Q: What does DFT-r2SCAN give for a Zn atom (with a share of the trapped electrons; neighbours O at 1.98, 2.02 and 2.06 Å; nearest metal In at 2.71 Å; 1.79 Å from the defect) at an O vacancy with one H 3.9 Å away (charge -1; as H on metal; the missing O was bonded to 1 In and 3 Zn; the metals nearest to the vacant site are In at 1.7 Å, Zn at 1.8 Å, In at 2.4 Å, In at 2.5 Å and Zn at 3.2 Å) in amorphous In-Zn oxide (In:Zn = 1:2) (remark: such values missed their lab check; a learned potential made the glass; it may ionize in a larger cell; metals trap two of the electrons, and in HSE06 such forms are almost never as stable as charge +1; includes a lasting rearrangement of the glass)?
A: The ⁶⁷Zn C_Q is -12.4 MHz and the EFG asymmetry parameter η is 0.57.

Q: What does HSE06 on r²SCAN geometries give for a Zn atom (bonded to 4 O; 3.59 Å from the defect) at interstitial H (charge +1; as a hydroxyl; nearest metals Zn at 2.2 Å, Zn at 2.4 Å, Zn at 2.5 Å, Zn at 2.6 Å and Zn at 3.0 Å) in amorphous indium zinc oxide with an atomic In:Zn ratio of 1:5 (remark: such values missed their lab check; a learned potential made the glass; includes a lasting rearrangement of the glass)?
A: The ⁶⁷Zn C_Q is -23.8 MHz.

Q: What does LAK on r²SCAN geometries give for a Zn atom (bonded to 5 O at 1.97 to 2.47 Å) in amorphous gallium zinc oxide with an atomic Ga:Zn ratio of 1:2 (quenched structure 4, no defects) (remark: such values missed their lab check; a learned potential made the glass)?
A: The ⁶⁷Zn C_Q is 17.9 MHz.

Task: estimate the HSE06 on r²SCAN geometries result for a Zn atom (bonded to 4 O; 2.71 Å from the defect) (the lower in coupling of 2 such) at an O vacancy (charge +2; the missing O was bonded to 1 Ga and 2 Zn; nearest metals Ga at 2.4 Å, Zn at 2.7 Å, Zn at 2.7 Å, Zn at 2.7 Å and Zn at 2.8 Å) in amorphous Ga-Zn oxide (Ga:Zn = 1:5) (remark: such values missed their lab check; a learned potential made the glass; the sign means little, as η is near 1).
Answer: ⁶⁷Zn C_Q 21.6 MHz

Q: What does HSE06 on r²SCAN geometries give for a Zn atom (bonded to 4 O; 2.27 Å from the defect) at interstitial H (charge -1; as a hydroxyl; nearest metals Zn at 2.3 Å, Zn at 2.4 Å, Ga at 2.6 Å, Zn at 2.6 Å and In at 3.0 Å) in amorphous In-Ga-Zn oxide (In:Ga:Zn = 1:3:6) (remark: such values missed their lab check; a learned potential made the glass; metals trap two of the electrons, and in HSE06 such forms are almost never as stable as charge +1; includes a lasting rearrangement of the glass)?
A: The ⁶⁷Zn C_Q is -28.3 MHz.

Task: estimate the HSE06 on r²SCAN geometries result for a Zn atom (neighbours O at 1.85, 1.93, 2.03 and 2.15 Å; nearest metal Ga at 2.71 Å; 2.89 Å from the defect) at interstitial H (charge +1; as a hydroxyl; nearest metals In at 2.7 Å, Zn at 2.9 Å, In at 3.0 Å, Zn at 3.0 Å and In at 3.0 Å) in amorphous In-Ga-Zn-O (In:Ga:Zn = 2:2:1) (remark: such values missed their lab check; a learned potential made the glass; includes a lasting rearrangement of the glass).
Answer: ⁶⁷Zn C_Q -34.9 MHz and EFG asymmetry parameter η 0.54

Task: estimate the r²SCAN with semicore states result for a Zn atom (bonded to 5 O at 1.98 to 2.49 Å) in amorphous indium zinc oxide with an atomic In:Zn ratio of 5:1 (quenched structure 7, no defects) (remark: such values missed their lab check; a learned potential made the glass).
Answer: ⁶⁷Zn C_Q -17.4 MHz

Q: What does DFT-r2SCAN give for a Zn atom (bonded to 3 O; to 4 O without the defect; 2.39 Å from the defect) at an O vacancy with one H 3.1 Å away (charge -1; as H on metal; the missing O was bonded to 3 In; the metals nearest to the vacant site are In at 1.5 Å, In at 2.1 Å, In at 2.4 Å, Zn at 2.4 Å and In at 3.6 Å) in amorphous indium zinc oxide with an atomic In:Zn ratio of 2:1 (remark: such values missed their lab check; a learned potential made the glass; it may ionize in a larger cell; metals trap two of the electrons, and in HSE06 such forms are almost never as stable as charge +1; includes a lasting rearrangement of the glass)?
A: The ⁶⁷Zn C_Q is 46.1 MHz and the EFG asymmetry parameter η is 0.45.

Q: What does r²SCAN with semicore states give for a Zn atom (bonded to 4 O at 1.95 to 2.02 Å) in amorphous gallium zinc oxide with an atomic Ga:Zn ratio of 5:1 (quenched structure 6, no defects) (remark: such values missed their lab check; a learned potential made the glass)?
A: The ⁶⁷Zn C_Q is -10.6 MHz.

Q: What does DFT-r2SCAN give for a Zn atom (bonded to 4 O; 3.92 Å from the defect) at an O vacancy holding one H (charge -1; as H on metal; the missing O was bonded to 3 In and 1 Zn; nearest metals In at 1.7 Å, Zn at 1.7 Å, In at 2.1 Å, In at 2.5 Å and Ga at 3.6 Å) in non-crystalline InGaZnO4 (remark: such values missed their lab check; a learned potential made the glass; it may ionize in a larger cell; metals trap two of the electrons, and in HSE06 such forms are almost never as stable as charge +1)?
A: The ⁶⁷Zn C_Q is 19.4 MHz and the EFG asymmetry parameter η is 0.80.

Task: estimate the LAK on r²SCAN geometries result for a Zn atom (bonded to 4 O at 1.99 to 2.08 Å) in amorphous In-Ga-Zn-O (In:Ga:Zn = 1:1:4) (quenched structure 6, no defects) (remark: such values missed their lab check; a learned potential made the glass).
Answer: ⁶⁷Zn C_Q 11.0 MHz

Task: estimate the DFT-r2SCAN result for a Zn atom (bonded to 4 O; 3.18 Å from the defect) at an O vacancy holding one H (charge +1; as H on metal; the missing O was bonded to 2 Ga and 1 Zn; nearest metals Ga at 2.1 Å, Zn at 2.4 Å, Ga at 2.5 Å, Ga at 2.6 Å and Zn at 3.2 Å) in amorphous gallium zinc oxide with an atomic Ga:Zn ratio of 2:1 (remark: such values missed their lab check; a learned potential made the glass).
Answer: ⁶⁷Zn C_Q -15.3 MHz and EFG asymmetry parameter η 0.41

Task: estimate the LAK on r²SCAN geometries result for a Zn atom (neighbours O at 1.92, 2.04 and 2.07 Å; H at 1.65 Å; nearest metal Zn at 3.22 Å; 1.65 Å from the defect) at an O vacancy holding one H (charge -1; as H on metal; the missing O was bonded to 3 In and 1 Zn; nearest metals In at 2.1 Å, In at 2.1 Å, Zn at 2.2 Å, In at 2.6 Å and Zn at 3.7 Å) in amorphous In-Ga-Zn-O (In:Ga:Zn = 10:1:1) (remark: such values missed their lab check; a learned potential made the glass; it may ionize in a larger cell; metals trap two of the electrons, and in HSE06 such forms are almost never as stable as charge +1).
Answer: ⁶⁷Zn C_Q 29.1 MHz and EFG asymmetry parameter η 0.63

Q: What does DFT-r2SCAN give for a Zn atom (bonded to 4 O; 2.92 Å from the defect) at an O vacancy with one H 3.5 Å away (charge -1; as H on metal; the missing O was bonded to 3 In and 1 Zn; the metals nearest to the vacant site are In at 1.9 Å, In at 2.2 Å, In at 2.2 Å, In at 2.4 Å and Zn at 2.9 Å) in amorphous In-Ga-Zn oxide (In:Ga:Zn = 4:2:3) (remark: such values missed their lab check; a learned potential made the glass; it may ionize in a larger cell; metals trap two of the electrons, and in HSE06 such forms are almost never as stable as charge +1)?
A: The ⁶⁷Zn C_Q is 17.6 MHz and the EFG asymmetry parameter η is 0.84.

Q: What does HSE06 on r²SCAN geometries give for a Zn atom (bonded to 4 O; 2.50 Å from the defect) at interstitial H (charge -1; as a hydroxyl; nearest metals Zn at 2.4 Å, Zn at 2.5 Å, Ga at 2.6 Å, Ga at 2.8 Å and Zn at 3.0 Å) in amorphous Ga-Zn oxide (Ga:Zn = 1:1) (remark: such values missed their lab check; a learned potential made the glass; metals trap two of the electrons; includes a lasting rearrangement of the glass)?
A: The ⁶⁷Zn C_Q is 34.0 MHz.

Task: estimate the r²SCAN with semicore states result for a Zn atom (bonded to 4 O at 1.96 to 2.12 Å) in amorphous In-Ga-Zn oxide (In:Ga:Zn = 3:1:1) (defect-free, quenched sample 8) (remark: such values missed their lab check; a learned potential made the glass; the sign means little, as η is near 1).
Answer: ⁶⁷Zn C_Q 17.8 MHz